{"compound": "Ba2Au5Ge3", "space_group": "#115", "system": "neutral Au-site vacancy (site 2 of 4), calculated in a cell of 30 atoms", "method": "r²SCAN", "density of states within about 0.4 eV of the Fermi level [states/eV per atom]": 0.325}
{"compound": "VPdS2", "space_group": "#187", "method": "r²SCAN", "density of states within about 0.4 eV of the Fermi level [states/eV per atom]": 0.595}
{"compound": "HfZr7N8", "space_group": "#187", "system": "S incorporated on the N sublattice (site 1 of 4), with 12.5% sulfur", "method": "MGGAC", "density of states within about 0.4 eV of the Fermi level [states/eV per atom]": 0.304}
{"compound": "Mg2La3Ag", "space_group": "#12", "system": "Zr incorporated on the La sublattice (next to 4 Ag, 6 La and 4 Mg), 1 of 12 replaced", "method": "HSE", "density of states within about 0.4 eV of the Fermi level [states/eV per atom]": 0.840}
{"compound": "Nb6WPt", "space_group": "#139", "system": "neutral Nb-site vacancy (14-fold site), calculated in a cell of 32 atoms", "method": "r²SCAN", "density of states within about 0.4 eV of the Fermi level [states/eV per atom]": 0.852}
{"compound": "MoW3O6", "space_group": "#146", "method": "HSE", "density of states within about 0.4 eV of the Fermi level [states/eV per atom]": 0.080}
{"compound": "cubic BaNbO3", "system": "N incorporated on the O sublattice, 1 of 24 replaced", "method": "rMS-RPBEl", "density of states within about 0.4 eV of the Fermi level [states/eV per atom]": 0.259}
{"compound": "V5CrPd2", "space_group": "#115", "method": "GGA-PBEsol", "density of states within about 0.4 eV of the Fermi level [states/eV per atom]": 1.324, "spin polarisation near the Fermi level [%]": -3.02, "shear modulus (Hill average) [GPa]": 86.39, "Young's modulus (Hill average) [GPa]": 226.8, "highest zone-centre vibration of the computed cell [cm⁻¹]": 281.9, "largest spin moment on one atom [μB]": 1.169}
{"compound": "Cs2ZnF5", "space_group": "#123", "method": "LDA", "remark": "doubtful: the average over energy may be far from the value at the Fermi level itself, and can even change the other way", "density of states within about 0.4 eV of the Fermi level [states/eV per atom]": 0.878}
{"compound": "Cu9Zn2Ge", "space_group": "P4/mmm", "system": "neutral Cu vacancy (site 3 of 4), 48-atom cell", "method": "r2SCAN+D3(BJ)-ATM", "density of states within about 0.4 eV of the Fermi level [states/eV per atom]": 0.282}
{"compound": "Co2CuAl3", "space_group": "#123", "method": "HSE12s", "density of states within about 0.4 eV of the Fermi level [states/eV per atom]": 0.216}
{"compound": "Ta4CN3", "space_group": "#187", "system": "As incorporated on the N sublattice (site 1 of 2), 1 of 12 replaced", "method": "MS-B86bl", "density of states within about 0.4 eV of the Fermi level [states/eV per atom]": 0.356}
{"compound": "SrPdSi", "space_group": "#198", "method": "r2SCAN+SOC", "density of states within about 0.4 eV of the Fermi level [states/eV per atom]": 0.286}
{"compound": "A15 V3Sb", "space_group": "Pm-3n", "system": "Sn substituting for Sb, 1 in 8", "method": "GGA-PBEsol", "density of states within about 0.4 eV of the Fermi level [states/eV per atom]": 0.943}
{"compound": "Y3Cu2Ga7", "space_group": "#166", "system": "neutral interstitial B, calculated in a cell of 48 atoms", "method": "r2SCAN+SOC", "density of states within about 0.4 eV of the Fermi level [states/eV per atom]": 0.304}
{"compound": "Zr3NbAl2C2", "space_group": "P3m1", "system": "neutral Al vacancy (next to 6 Al, 3 Nb and 3 Zr), 32-atom cell", "method": "GGA-PBEsol", "density of states within about 0.4 eV of the Fermi level [states/eV per atom]": 0.517}